{"formula": "CaMgNbO4F", "sg": "C2/c", "xc": "r²SCAN", "ΔHf [eV per atom]": -3.24}
{"formula": "Hf2InNZr", "sg": "P4/mmm, #123", "xc": "r²SCAN", "Vzz at the Hf nucleus [×10²¹ V/m²]": -45.3, "quadrupole asymmetry parameter for hafnium": 0.29, "Hf NQCC (absolute value) [MHz]": 3691, "highest nuclear quadrupole resonance frequency of hafnium [MHz]": 784, "Vzz at the Zr nucleus [×10²¹ V/m²]": -9.17, "quadrupole asymmetry parameter for zirconium": 0.00}
{"formula": "Br6SnTlY", "sg": "P-31c, #163", "xc": "r2SCAN+rVV10 shifted to the HSE06 gap", "zero-frequency electronic refractive index": 2.05, "clamped-ion dielectric permittivity ε(∞)": 4.18, "n at 589 nm": 2.14, "long-wavelength birefringence": 0.057, "birefringence value (Δn) at λ = 589 nm": 0.071, "V-number": 14}
{"formula": "Au2InPd2", "sg": "C2/m, #12", "xc": "r²SCAN", "unscreened intraband plasma energy [eV]": 6.99, "lowest principal unscreened plasma frequency [eV]": 6.78, "−ε′/ε″ (633 nm)": 0.53, "solar absorptance αs (opaque) [%]": 31, "fraction of daylight transmitted by a 10-nm-thick film [%]": 36, "hyperbolic bandwidth [eV]": 0.00}